DFT results

| Formula | System | Theory | Remark | Result |
|---|---|---|---|---|
| conversion of cyclo[C(CH<sub>2</sub>)CHCHCHCH]* to cyclo[C(CH)CHCHCHCH]* plus H* on the (210)-oriented, Si-terminated HfSi slab (axes b < c < a) | - | r2SCAN+rVV10//rev-vdW-DF2 | the same calculation in rev-vdW-DF2 missed its lab check | forward barrier E<sub>a</sub>,fwd, referenced to the adsorbed reactant 1.18 eV; TS energy vs. gas-phase reactant -1.45 eV |
| the reaction Ru(CH3)Cp(CO)2* → RuCp(CO)2* + CH3* on Ru(0001) precovered with 1.9 (Cp) per nm² | 1.59 nm² cell | optB88-vdW//rev-vdW-DF2 | the same calculation in rev-vdW-DF2 missed its lab check on clean surfaces' barriers | forward barrier E<sub>a</sub>,fwd, referenced to the adsorbed reactant 0.69 eV; TS energy vs. gas-phase reactant -2.05 eV |
| Co(CH<sub>2</sub>CHCH<sub>2</sub>)(CO)<sub>3</sub>(ads) → Co(CO)<sub>3</sub>(ads) + CH<sub>2</sub>CHCH<sub>2</sub>(ads) on Co(0001) | - | r2SCAN+rVV10//rev-vdW-DF2 | the same calculation in rev-vdW-DF2 missed its lab check; a ligand is bound by another atom than usual; its magnetic state may differ from rev-vdW-DF2's; it probably has a faster way to split | forward barrier E<sub>a</sub>,fwd, referenced to the adsorbed reactant 0.14 eV |
| SiH<sub>2</sub>N(CH<sub>3</sub>)<sub>2</sub>* → N(CH<sub>3</sub>)<sub>2</sub>* + SiH<sub>2</sub>* step on the Ni/Si-terminated NiSi(010) slab (bulk axes ordered b < a < c) | - | rev-vdW-DF2 | this method missed its lab check | forward barrier E<sub>a</sub>,fwd, referenced to the adsorbed reactant 0.21 eV |
| CHOH* → HCO* + H* on Hf/N-terminated HfN(100) | - | optB88-vdW//rev-vdW-DF2 | the same calculation in rev-vdW-DF2 missed its lab check | forward barrier E<sub>a</sub>,fwd, referenced to the adsorbed reactant 0.66 eV |
| the reaction CH3OH* → CH2OH* + H* on Ir(111) precovered with 1.9 (Cp) per nm² | 1.61 nm² cell | rev-vdW-DF2 | this method missed its lab check on clean surfaces' barriers; the layer has a lower arrangement that the search missed | forward barrier E<sub>a</sub>,fwd, referenced to the adsorbed reactant 0.74 eV; E<sub>a</sub>,rev (from separately adsorbed products) 0.98 eV |
| splitting of SiCl<sub>2</sub>N(CH<sub>3</sub>)<sub>2</sub>* into N(CH<sub>3</sub>)<sub>2</sub>* + SiCl<sub>2</sub>* on the mixed silicon/titanium-terminated Ti<sub>5</sub>Si<sub>3</sub>(0001) surface | - | optB88-vdW//rev-vdW-DF2 | the same calculation in rev-vdW-DF2 missed its lab check; the program warned about an electronic state | forward barrier E<sub>a</sub>,fwd, referenced to the adsorbed reactant 1.35 eV |
| the reaction Si2Cl6* → 2 SiCl3* on Si-terminated NiSi2(111) precovered with 7.8 Cl per nm² | 1.15 nm² cell | rev-vdW-DF2 | this method missed its lab check on clean surfaces' barriers; only an estimate, as no saddle converged | forward barrier E<sub>a</sub>,fwd, referenced to the adsorbed reactant 3.00 eV; TS energy vs. gas-phase reactant 2.65 eV |
| the reaction CC(CF3)O* → CF3CO* + C* on Rh(100) | - | RPBE//rev-vdW-DF2 | - | forward barrier E<sub>a</sub>,fwd, referenced to the adsorbed reactant 0.80 eV |
| reaction Al(N(CH3)2)(EtCp)* → Al(EtCp)* + N(CH3)2* on Al-terminated Ni2Al3(10-11) | - | rev-vdW-DF2 | this method missed its lab check | forward barrier E<sub>a</sub>,fwd, referenced to the adsorbed reactant 0.72 eV |
| Pt(CH<sub>2</sub>CHCH)(ads) → Pt(ads) + CH<sub>2</sub>CHCH(ads) on Pt(111) | - | RPBE//rev-vdW-DF2 | - | forward barrier E<sub>a</sub>,fwd, referenced to the adsorbed reactant 0.73 eV |
| loss of CH<sub>3</sub> from adsorbed Ta(CH<sub>3</sub>)<sub>3</sub>Cl<sub>2</sub>, giving Ta(CH<sub>3</sub>)<sub>2</sub>Cl<sub>2</sub>* and CH<sub>3</sub>*, on Si-terminated TaSi<sub>2</sub>(10-12) already carrying 6.5 CH<sub>3</sub> per nm² | periodic surface cell of 1.53 square nanometres | rev-vdW-DF2 | this method missed its lab check on clean surfaces' barriers; the surface itself rearranges; the layer rearranges into a higher form than its reference, and a lower one may exist | forward barrier E<sub>a</sub>,fwd, referenced to the adsorbed reactant 1.29 eV; TS energy vs. gas-phase reactant 0.83 eV |